DFT results

r2SCAN run on N3-coordinated Mg that takes the place of an Al dangling-bond atom near the interface of Si3N4 deposited on polar-face Al0.25Ga0.75N, cation-polar (0001) Al0.25Ga0.75N/Si3N4 interface #1, site 0.7 Å into Al0.25Ga0.75N (remark: one site in one model; shallow levels aren't counted) finished: sole stable charge state within the Al0.25Ga0.75N band gap = 0.00 e